Simulation summary

We ran r²SCAN on crystalline Mo3YC4 on amorphous ZrO2 with 4.5 O/nm² between them (remark: a learned potential made the glass) and found that its work function Φ of the detached electrode is 4.159 eV.